DFT (LDA) run on ZnNiAs in F4̄3m, #216 finished: density of states within about 0.4 eV of the Fermi level = 0.384 states/eV per atom
DFT-r2SCAN run on Au₄Ta in C2/m, #12 finished: density of states within about 0.4 eV of the Fermi level = 0.604 states/eV per atom, shear modulus (Hill average) = 24.71 GPa, Young's modulus (Hill average) = 70.94 GPa, highest zone-centre vibration of the computed cell = 151.2 cm⁻¹, Poisson's ratio (Hill average) = 0.435, longitudinal speed of sound in a polycrystal = 3.408 km/s
DFT-PBEsol run on CaMg2PdPt in Cmcm finished: density of states within about 0.4 eV of the Fermi level = 0.354 states/eV per atom, shear modulus (Hill average) = 24.42 GPa, Young's modulus (Hill average) = 65.85 GPa, highest zone-centre vibration of the computed cell = 336.7 cm⁻¹, energy of mixing from CaMg2Pt2 and CaMg2Pd2 in the I4/mmm structure = -2.211 meV/atom, Poisson's ratio (Hill average) = 0.348
r²SCAN+SOC run on Ca3Hf2ZrBi6 in C2/m finished: density of states within about 0.4 eV of the Fermi level = 0.293 states/eV per atom
WC run on AlB2-type vanadium diboride in P6/mmm, #191 finished: density of states within about 0.4 eV of the Fermi level = 0.398 states/eV per atom
DFT-PBEsol run on InSb-IV in Cmcm, +1.2% uniaxial strain along [100] finished: density of states within about 0.4 eV of the Fermi level = 0.385 states/eV per atom, energy relative to the unstrained cell = 1.518 meV/atom, uniaxial stress, positive in tension = 1.576 GPa
DFT (LDA) run on Ir₅Fe in Cmmm, #65, under uniaxial strain of +2.4% in the [100] direction, other dimensions fixed finished: density of states within about 0.4 eV of the Fermi level = 1.176 states/eV per atom, largest spin moment on one atom = 2.055 μB
TASK run on Sn₃TiSe₈ in P2/m, #10, +1.2% [100] uniaxial strain finished: density of states within about 0.4 eV of the Fermi level = 0.179 states/eV per atom
rev-vdW-DF2 run on PbSn₃La₄O₄ in I4mm, #107 (remark: doubtful) finished: density of states within about 0.4 eV of the Fermi level = 0.325 states/eV per atom
DFT-PBEsol run on TlPdF3 in Pm-3m finished: density of states within about 0.4 eV of the Fermi level = 0.277 states/eV per atom
DFT-PBEsol run on antiperovskite Sc₃CSn finished: density of states within about 0.4 eV of the Fermi level = 0.457 states/eV per atom, shear modulus (Hill average) = 87.66 GPa, Young's modulus (Hill average) = 207.5 GPa, elastic constant C11 = 242.6 GPa, elastic constant C12 = 42.75 GPa, elastic constant C44 = 80.32 GPa
r²SCAN+SOC run on GaLa₂Ge₃ in C2, #5 finished: density of states within about 0.4 eV of the Fermi level = 0.400 states/eV per atom
HSE12 run on Cu3Sn2Pb in R32 finished: density of states within about 0.4 eV of the Fermi level = 0.289 states/eV per atom
PBEsol+SOC run on Ir₃Fe in P4/mmm, #123, under biaxial strain of +2.25% in the (001) plane, other dimensions fixed finished: density of states within about 0.4 eV of the Fermi level = 1.125 states/eV per atom, largest spin moment on one atom = 2.519 μB, largest orbital moment on one atom, in size = 0.119 μB
DFT-PBEsol run on PtFrO₂ in Cmcm, #63 finished: density of states within about 0.4 eV of the Fermi level = 0.548 states/eV per atom
DFT-HSE06 run on TiYSi in P4/nmm, #129 finished: density of states within about 0.4 eV of the Fermi level = 0.691 states/eV per atom, highest zone-centre vibration of the computed cell = 313.4 cm⁻¹
DFT-r2SCAN run on Heusler NbRu2Ga in Fm-3m finished: density of states within about 0.4 eV of the Fermi level = 0.090 states/eV per atom
DFT-HSE06 run on ordered Ba₀.₅Ca₀.₅In₀.₂₅Ga₀.₇₅Al in I4mm, #107 finished: density of states within about 0.4 eV of the Fermi level = 0.257 states/eV per atom
revTPSS run on VNb₄Ge in Amm2, #38 finished: density of states within about 0.4 eV of the Fermi level = 0.971 states/eV per atom
LDA (VWN) run on Zr2VRe in R-3m finished: density of states within about 0.4 eV of the Fermi level = 1.119 states/eV per atom, largest spin moment on one atom = 1.806 μB
DFT-HSE06 run on Al₂Pt₃Ca in P6/mmm, #191 (remark: doubtful) finished: density of states within about 0.4 eV of the Fermi level = 0.208 states/eV per atom
r²SCAN-L run on Mn₂TaHf in P4/mmm, #123 finished: density of states within about 0.4 eV of the Fermi level = 0.850 states/eV per atom, spin polarisation near the Fermi level = -35.52 %, largest spin moment on one atom = 0.424 μB
TPSS run on B2 AlIr in Pm-3m finished: density of states within about 0.4 eV of the Fermi level = 0.336 states/eV per atom
LAK run on NiCo₂Si₃P₆ in C2, #5 finished: density of states within about 0.4 eV of the Fermi level = 0.466 states/eV per atom
r²SCAN+D3(BJ) run on ordered PdSe₀.₅S₁.₅ in P3̄m1, #164 finished: density of states within about 0.4 eV of the Fermi level = 0.320 states/eV per atom, highest zone-centre vibration of the computed cell = 335.0 cm⁻¹, energy of mixing from PdSe2 and PdS2 in the P-3m1 structure = 0.861 meV/atom
DFT-r2SCAN run on Y₃LaC₈ in Immm, #71 finished: density of states within about 0.4 eV of the Fermi level = 0.277 states/eV per atom, highest zone-centre vibration of the computed cell = 1703 cm⁻¹, energy of mixing from YC2 and LaC2 in the I4/mmm structure = 30.46 meV/atom
DFT-HSE06 run on Os₂Ca₂SiGeC in Cm, #8 finished: density of states within about 0.4 eV of the Fermi level = 0.269 states/eV per atom, shear modulus (Hill average) = 64.77 GPa, Young's modulus (Hill average) = 160.3 GPa, highest zone-centre vibration of the computed cell = 925.0 cm⁻¹, energy of mixing from Ca2Os2Ge2C and Ca2Os2Si2C in the C2/m structure = -2.010 meV/atom, Poisson's ratio (Hill average) = 0.237
r²SCAN+D3(BJ) run on hafnium ditelluride in C2/m, #12 finished: density of states within about 0.4 eV of the Fermi level = 0.198 states/eV per atom
DFT-PBEsol run on Sr3Hf3Sb2P4 in P-1, on the lattice of Ba3Hf3Sb2P4 finished: density of states within about 0.4 eV of the Fermi level = 0.238 states/eV per atom
HSE06+D3(BJ) run on Mo₃TiS₄Te₄ in P3m1, #156, under uniaxial strain of +1% in the [112̄0] direction, other dimensions fixed finished: density of states within about 0.4 eV of the Fermi level = 0.188 states/eV per atom, energy relative to the unstrained cell = 0.935 meV/atom, uniaxial stress, positive in tension = 1.632 GPa
WC run on TaNb2Mo3 in P4/mmm finished: density of states within about 0.4 eV of the Fermi level = 0.742 states/eV per atom
WC run on V₃Ti₃C₂N₄ in P3m1, #156 finished: density of states within about 0.4 eV of the Fermi level = 0.481 states/eV per atom